Computed values

compound  case  theory  remark  thermochemical threshold Eth(0 K) [eV]
the gas-phase ion-pair formation e⁻ + ZrOI2 → ZrOI⁺ + I⁻ + e⁻  -  PBE0-D3(BJ)//ωB97X-D3(BJ)  not checked against measurements  7.72
dissociative ionization of gas-phase RuOBr3 by electron impact to give RuBr3⁺ + O + 2e⁻  -  PBE0-D3(BJ)//ωB97X-D3(BJ)  not checked against measurements; a ground state's spin is unsure  13.15
the gas-phase dissociative electron attachment e⁻ + MoClBr3 → MoClBr2⁻ + Br  -  B2GP-PLYP-D3(BJ)//ωB97X-D3(BJ)  not checked against measurements  0.51
AlCl⁺ + NH2⁻ channel in the electron-impact ion-pair dissociation of gas-phase AlCl(NH2)  -  ωB97M-V//ωB97X-D3(BJ)  not checked against measurements  10.91
the gas-phase ion-pair formation e⁻ + MgCl(OtBu) → Mg(OtBu)⁺ (rearranged) + Cl⁻ + e⁻  -  B2GP-PLYP-D3(BJ)//ωB97X-D3(BJ)  not checked against measurements  8.34
the gas-phase ion-pair formation e⁻ + Ta(NtBu)(NEt2)3 → Ta(NEt2)3⁺ + NtBu⁻ + e⁻  -  PBE0-D3(BJ)//ωB97X-D3(BJ)  not checked against measurements  10.49
electron-induced dipolar dissociation of gaseous BiH3 into H⁻ and BiH2⁺  -  B2GP-PLYP-D3(BJ)//ωB97X-D3(BJ)  not checked against measurements  10.02
gas-phase dissociative ionization e⁻ + SiF3(OEt) → SiF2(OEt)⁺ + F + 2 e⁻  -  r2SCAN-D4//ωB97X-D3(BJ)  not checked against measurements  14.67
gas-phase dissociative ionization e⁻ + GaMe(NHtBu) → Ga(NHtBu) + CH3⁺ + 2 e⁻  -  ωB97M-V//ωB97X-D3(BJ)  not checked against measurements  10.81
electron-induced dipolar dissociation of gaseous SiF2(NH2) into F⁻ and SiF(NH2)⁺  -  ωB97M-V//ωB97X-D3(BJ)  not checked against measurements  10.38
ionizing collision of an electron with a free RhBr(CO)3 molecule producing Rh(CO)3 + Br⁺ + 2e  -  B2GP-PLYP-D3(BJ)//ωB97X-D3(BJ)  not checked against measurements  14.85
electron-induced dipolar dissociation of gaseous VI2 into I⁻ and VI⁺  -  ωB97M-V//ωB97X-D3(BJ)  not checked against measurements  7.54
the gas-phase dissociative electron attachment e⁻ + RuCl2(NH2) → RuCl(NH2) + Cl⁻  -  r2SCAN-D4//ωB97X-D3(BJ)  not checked against measurements  -0.25
ionizing collision of an electron with a free GeHI3 molecule producing GeI3 + H⁺ + 2e  -  B2GP-PLYP-D3(BJ)//ωB97X-D3(BJ)  not checked against measurements  16.44
gas-phase DEA reaction Mg(CF3)Cl + e⁻ → Mg(CF3)⁻ + Cl  -  r2SCAN-D4//ωB97X-D3(BJ)  not checked against measurements  3.27
loss of Br⁻ from CBr3I on gas-phase electron attachment to leave neutral CBr2I  -  CCSD(T)//ωB97X-D3(BJ)  not checked against measurements  -1.04
gas-phase dissociative ionization e⁻ + ZrCp(NMe2) → Zr(NMe2)⁺ (rearranged) + Cp + 2 e⁻  -  PBE0-D3(BJ)//ωB97X-D3(BJ)  not checked against measurements  10.07
gas-phase dissociative electron attachment e⁻ + GeCl3(OMe) → GeCl2(OMe)⁻ + Cl  -  r2SCAN-D4//ωB97X-D3(BJ)  not checked against measurements  0.41
dissociative attachment of an electron to an isolated Ir(SiH3) molecule yielding SiH3⁻ and atomic Ir  -  B2GP-PLYP-D3(BJ)//ωB97X-D3(BJ)  not checked against measurements  1.89
gas-phase DEA reaction SiH2FI + e⁻ → SiH2I⁻ + F  -  r2SCAN-D4//ωB97X-D3(BJ)  not checked against measurements  4.23
gas-phase ion-pair formation e⁻ + Co(CO)(NO)(CNMe) → Co(NO)(CNMe)⁻ + CO⁺ + e⁻  CNMe: methyl isocyanide  ωB97M-V//ωB97X-D3(BJ)  not checked against measurements; spin-contaminated  14.43
dissociative ionization of gas-phase SiHClI by electron impact to give SiHI⁺ + Cl + 2e⁻  -  PBE0-D3(BJ)//ωB97X-D3(BJ)  not checked against measurements  12.12
ionizing collision of an electron with a free SiFClBr2 molecule producing SiFClBr + Br⁺ + 2e  -  CCSD(T)//ωB97X-D3(BJ)  not checked against measurements  15.65
the gas-phase dissociative ionization e⁻ + WO2(OEt)2 → WO(OEt)2 + O⁺ + 2 e⁻  -  PBE0-D3(BJ)//ωB97X-D3(BJ)  not checked against measurements  20.74